La4O4TeS (space group Cmmm) by DD-r2SCANH => calculated band gap 3.87 eV
Mo3Ag (space group Cmmm) by PET-OMAD-S (machine-learned potential) (remark: without LO-TO splitting) => top optical phonon 248 cm-1
SnGeBi<sub>2</sub>S<sub>5</sub> (space group R3m) by r2SCAN+rVV10 => lowest optical phonon at the zone centre (negative if imaginary) 24.84 cm⁻¹
rhombohedral BiAlO3 (space group R3c) by r2SCAN meta-GGA => calculated band gap 3.38 eV
Pb4MgS5 (space group R-3m), at 0.5 GPa by PET-MAD-S 1.6 (machine-learned potential) (remark: without LO-TO splitting) => top optical phonon 305 cm-1
BaCdSn<sub>2</sub>Te<sub>4</sub> (space group P2/m) by r2SCAN meta-GGA => volume 34.4 Å³/atom
CuZn<sub>2</sub>Ga (space group P6<sub>3</sub>/mmc), on the lattice of RhZn2Ga by HSE06 hybrid DFT => calculated band gap 0.00 eV
ZrVSe<sub>3</sub>Te (space group P3m1) by DFT-LDA => density of states within about 0.2 eV of the Fermi level 0.503 states/eV per atom, spin polarisation near the Fermi level 10.19 %, largest spin moment on one atom 0.720 μB
NbV<sub>3</sub>CN<sub>3</sub> (space group P3m1) by HSE06 hybrid DFT => volume 9.1 Å³/atom
Sr<sub>7</sub>CaAs<sub>4</sub> (space group R3m) by HSE06 hybrid DFT => density of states within about 0.4 eV of the Fermi level 0.424 states/eV per atom
Fe9ZnCd2 (space group Cmmm) by HSE06 hybrid DFT (remark: doubtful: it includes the strain energy of another functional's geometry) => energy of mixing from Fe3Zn and Fe3Cd in the P4/mmm structure 146.1 meV/atom
BaMgAg<sub>2</sub> (space group R-3m) by PET-OMat-S (machine-learned potential) => shear modulus (Hill average) 14.20 GPa, Young's modulus (Hill average) 37.26 GPa, elastic constant C11 62.44 GPa, elastic constant C12 29.92 GPa, elastic constant C13 19.12 GPa, elastic constant C33 44.56 GPa
TaMoSi (space group Fmmm) by PET-OMAD-S (machine-learned potential) => volume 15.0 Å³/atom
CoNi<sub>2</sub>Ga (space group P4/mmm) by r2SCAN meta-GGA => net moment 0.54 μB/atom
Cs<sub>3</sub>Ag<sub>3</sub>Sb<sub>2</sub> (space group R-3m) by MVS => hole mass (harmonic mean over directions) 0.843 m_e
ZnV<sub>2</sub>O<sub>6</sub> (space group C2) by PET-OMat-S (machine-learned potential) (remark: doubtful: a label or description may not fit the structure that was computed) => volume 14.6 Å³/atom